Computed values

| Compound | Symmetry | Case | Theory | Remark | Result | measured |
|---|---|---|---|---|---|---|
| Sn3GeTe4 | P3m1 | - | vdW-DF3-opt2 | - | formation energy -0.14 eV/atom | - |
| CaPbSe2 | P4/mmm, #123 | - | r2SCAN meta-GGA | - | ρ 6.000 g cm⁻³; mean nearest-neighbor separation 3.038 angstrom; a-axis length 4.296 angstrom; unit-cell parameter c 6.075 angstrom; ⟨dNN⟩ (Pb site, 6-fold coordination) 3.038 angstrom | - |
| GeTiO4 | P2_1/c, #14 | - | r2SCAN meta-GGA | - | ⟨dNN⟩ (Ti site, 6-fold coordination) 1.955 angstrom | - |
| SrPt2Hg3 | P6/mmm, #191 | - | HSE06 hybrid DFT | - | elastic modulus C33 172.9 GPa; elastic modulus C44 36.41 GPa; Poisson's ratio from the Hill-averaged bulk and shear moduli 0.352; isotropic aggregate VP 3.063 km/s; transverse sound velocity vt of the polycrystalline aggregate 1.465 km/s; Debye temperature (elastic) 173.4 K | - |
| CuHg2BS4 | I-4 | - | revTPSS | doubtful: it includes the strain energy of another functional's geometry | formation energy -0.16 eV/atom | - |
| Cu2HgSnSTe3 | Cm, #8 | at 4.5 GPa | r2SCAN meta-GGA | - | lowest ω_opt(Γ) (< 0 if imaginary) 30.32 cm^-1 | - |
| Ca2AgAuCu2Si4 | C222, #21 | - | r2SCAN meta-GGA | - | ρ 5.915 g cm⁻³; mean nearest-neighbor separation 2.555 angstrom; a-axis length 5.880 angstrom; b-axis length 10.15 angstrom; unit-cell parameter c 5.876 angstrom; mean nearest-neighbour (NN) distance of silver for a coordination number of 4 2.505 angstrom | - |
| BaCaPt2O6 | Amm2, #38 | - | TASK | doubtful | electron effective mass m* 1.27 m₀ | - |
| thortveitite-type scandium pyrogermanate | - | - | rigid-ion Morse (force field) | without LO-TO splitting | maximum zone-center phonon frequency (no LO-TO splitting) 1054 cm^-1 | - |
| CaZrSe2 | P6_3/mmc, #194 | - | SevenNet-l3i5 (machine-learned potential) | without LO-TO splitting | maximum zone-center phonon frequency (no LO-TO splitting) 218 cm^-1 | - |
| BN | F-43m | +3.6% uniaxial strain along [111] | LMBJ | - | theoretical VBM–CBM gap 5.75 eV | unstrained BN (cubic, F-43m): band gap 6.4 eV |
| CaMn2As2 | P-3m1, #164 | +1% biaxial strain in the (0001) plane | r2SCAN meta-GGA | not the ground state; without LO-TO splitting | maximum zone-center phonon frequency (no LO-TO splitting) 210 cm^-1 | - |
| Sr2MnO3 | Immm, #71 | - | r2SCAN meta-GGA | - | lowest ω_opt(Γ) (< 0 if imaginary) 125.2 cm^-1 | - |
| LiSr4B3N6 | Im-3m | - | DFT-LDA | - | theoretical VBM–CBM gap 2.09 eV | - |
| ordered Cd0.5Zn0.5O | P-4m2, #115 | on the lattice of MgZnO2 | DFT-LDA | - | elastic modulus C11 262.2 GPa; elastic modulus C12 265.4 GPa; elastic modulus C13 265.3 GPa; elastic modulus C33 229.7 GPa; elastic modulus C44 -176.1 GPa | - |
| Sc2O2S (scandium oxysulfide) | P-3m1, #164 | +1.5% biaxial strain in the (0001) plane | sX-LDA | - | theoretical VBM–CBM gap 3.02 eV | - |
| RbPbSbBr4Cl2 | C2, #5 | - | vdW-DF3-opt1 | - | formation energy -1.27 eV/atom | - |
| K4Cu3Ag | Pmm2 | - | HSEsol+SOC | - | mean atomic volume 33.1 A^3/atom | - |
| GeAs | I4mm | - | GGA-PBEsol | - | DOS within ~0.2 eV of EF 0.257 states/eV per atom; ⟨vF⟩ 13.52 10⁵ m/s; direction-averaged Drude plasma frequency 8.078 eV; intraband plasma energy for polarisation parallel to the basal plane 9.611 eV; intraband plasma frequency ωp (E ∥ c) 3.322 eV; directionally averaged resistivity–mean free path product 10.76 10⁻¹⁶ Ω m² | - |
| Ba2Au3Ga | Pmm2, #25 | - | HSE06 hybrid DFT | - | formation energy -0.67 eV/atom | - |
| TaSnS2Se2 | P3m1, #156 | - | r2SCAN+D3(BJ) | - | formation energy -0.61 eV/atom | - |
| RbKBr2F2 | Cmcm, #63 | -1.5% biaxial strain in the (100) plane | r2SCAN meta-GGA | - | lowest ω_opt(Γ) (< 0 if imaginary) 43.39 cm^-1; one-third of the trace of the high-frequency dielectric tensor 2.713; mean long-wavelength refractive index 1.647 | - |
| KAgC2 | P4/mmm, #123 | - | HISS | - | mean atomic volume 24.4 A^3/atom | - |
| Cs2HgSnTe4 | I-42m | - | GGA-PBEsol | doubtful | one-third of the trace of the high-frequency dielectric tensor 8.136; mean long-wavelength refractive index 2.852 | - |